First-principles data

RuPtGeSi (P21), -2.25% biaxial strain in the (010) plane by GGA-PBE -> longest distance from Pt to its first shell of neighbours 3.045 Å, strain normal to the (010) plane 3.159 %
cubic ordered Al2Mg0.5Zn0.5O4 (F-43m) by GGA-PBE -> volume 10 Å³/atom
tetragonal ordered SrHf0.5Zr0.5O3 (P4/mbm) by GGA-PBE -> lattice constant a 5.797 Å, lattice constant c 8.365 Å, density 6.391 g/cm³, mean distance to the nearest neighbour 2.199 Å, shortest distance from Hf to its first shell of neighbours 2.080 Å, longest distance from Hf to its first shell of neighbours 2.091 Å
w-InN by PBE0 -> calculated smallest direct gap 1.229 eV; vs lab value: band gap 0.7 eV (300 K, direct)
AgMgHBr2 (P2/m) by MACE-MPA-0 (machine-learned potential) (remark: without LO-TO splitting) -> highest zone-center phonon frequency 1403 cm-1
hexagonal SrGa2 (P6/mmm), +1.6% strain along the [1-100] axis, no transverse cell relaxation by r²SCAN -> density of states within about 0.2 eV of the Fermi level 0.394 states/eV per atom, mean Fermi velocity 5.911 10⁵ m/s, energy relative to the unstrained cell 2.343 meV/atom, uniaxial stress, positive in tension 1.880 GPa
Pt (Fm-3m) by GGA-PBEsol -> elastic constant C44 78.95 GPa; vs lab value: C44 76.5 GPa (fcc)
cubic perovskite EuTiO3, biaxially strained by +2.4% in the (110) plane by GGA-PBEsol -> largest spin moment on one atom 6.495 μB, energy relative to the unstrained cell 13.65 meV/atom, mean in-plane stress, positive in tension 7.853 GPa
pyrite-type PtSb2 (Pa-3) by r²SCAN -> Poisson's ratio (Hill average) 0.253, longitudinal speed of sound in a polycrystal 4.471 km/s, transverse speed of sound in a polycrystal 2.570 km/s, elastic Debye temperature 299.3 K; vs lab value: Debye temperature 330 K (pyrite, single crystal, 0 K, calorimetric, approximate)
SnSe, sheet by HSE06@PBE -> calculated band gap 1.3 eV
tetragonal ordered Ca0.5Sr0.5TiO3 (P4mm) by WC -> formation energy -3.3 eV/atom
PbCdSSe (P3m1), on the lattice of PbZnSSe by GLLB-SC -> mean electron effective mass 0.14 m_e